Computed values

Within HSE, N on O's site near the interface of amorphous Al2O3 on amorphous InGa3Zn2O8 (1.2 Å into the amorphous Al2O3 from interface 1, at a site bonded to 2 Al + 1 Ga) (remark: one site in one model; a metastable level; not converged with the cell's size; this method missed its lab check) is found to have a trap energy E_T − E_V for the +2/+1 transition, with respect to the a-InGa3Zn2O8 valence band of 1.44 eV, a trap depth below the conduction band of amorphous InGa3Zn2O8, +2/+1 transition of 1.42 eV, a trap energy E_T − E_V for the +2/+1 transition, with respect to the a-Al2O3 valence band of 1.16 eV and a trap depth below the conduction band of amorphous Al2O3, +2/+1 transition of 4.28 eV.